Calculated properties

[r²SCAN+rVV10] LiBiTiO4 (space group P2/c) (remark: or more): electron effective mass in the heaviest direction = 50 m_0, maximum eigenvalue of the hole effective-mass tensor = 50 m_0